AM05 run on defect chalcopyrite mercury thiogallate (remark: doubtful: it includes the strain energy of another functional's geometry) finished: formation energy = -0.52 eV atom⁻¹
HSE06@PBE run on tetragonal ordered Ge₀.₂₅Si₀.₇₅O₂ in #81, uniaxial ε_[100] = +3%, ε⊥ = 0 finished: theoretical band-gap energy = 7.00 eV
r²SCAN run on ordered W₀.₅Mo₀.₅O₃, two-dimensional crystal, -1.5% in-plane biaxial strain (remark: doubtful) finished: electron affinity = 7.96 eV
SevenNet-0 (machine-learned potential) run on rhombohedral YScO₃ (yttrium scandate) in #155 (remark: without LO-TO splitting) finished: highest-frequency Γ mode without LO–TO splitting = 592 cm^-1
PBE run on rhombohedral vanadium niobium tantalum carbide VNb₂TaC₄ in #160 finished: a-axis lattice constant = 3.125 Å, c-axis length = 30.38 Å, ρ = 9.031 g/cc, avg. NN distance rNN = 2.191 Å, shortest bond length from V to its first coordination sphere = 2.136 Å, maximum distance from V to its first-shell neighbors = 2.153 Å
LDA run on 15R-SiC in R3m, +2.4% biaxial strain in the (0001) plane, other dimensions held finished: theoretical band-gap energy = 1.86 eV; vs experimental value: unstrained SiC (15R, R3m): band gap 2.9 eV (300 K)
PET-MAD-S 1.6 (machine-learned potential) run on monoclinic ordered Sn₀.₆₂₅Si₀.₃₇₅ in #8, [010]–[001] shear strain: +1.5% finished: strain energy = 0.594 meV atom⁻¹, shearing stress (τ) = 0.429 GPa
LDA run on ordered GeS₀.₂₅Se₀.₂₅Te₀.₅, two-dimensional crystal, +2% in-plane biaxial strain finished: electron affinity = 4.10 eV